| Compound | Space group | System | Functional | Remark | Result |
|---|---|---|---|---|---|
| monoclinic HfO$_2$ | - | defect pair of a substitutional Sc impurity at the Hf site and an O vacancy, 4-fold Hf-coordinated O site, mean distance 2.20 Å, total magnetic moment 0 μB for q = -1 and 1 μB for q = -2 | HISS | the pair isn't bound at some charges; the host also self-traps holes; such values missed their lab check | PL FWHM (0 K, hole capture, initial charge -2) 0.48 eV |
| ordered Hf$_{0.5}$Zr$_{0.5}$O$_2$ | Pc | defect pair of a substitutional Sc impurity at the Hf site and an O vacancy, on the O sublattice with 2 Hf and 1 Zr neighbours, average bond length 2.11 Å, total magnetization 1 μB for q = -2 and 0 μB for q = -3, in a metastable structure at q = -2 | r2SCAN | the pair isn't bound at some charges; the host also self-traps holes; such values missed their lab check | PL FWHM (0 K, hole capture, initial charge -3) 0.42 eV |
| MgO | Fm-3m | C on O's site, net spin 0 μB at charge +6 and 1 μB at charge +5 | HSE06 | it has rearranged away from the named sites; one charge is never the lowest (negative U); an unsure charge correction; such values missed their lab check | PL FWHM (0 K, electron capture, initial charge +6) 0.73 eV |
| rutile TiO$_2$ | P4$_2$/mnm | substitutional Co impurity at the Ti site, spin-polarized, total moment 4 μB at charge state -1 and 3 μB at charge state -2 | HSE06 | the spin is unsure; depends on the cell's size; such values missed their lab check | PL FWHM (0 K, electron capture, initial charge -1) 0.48 eV |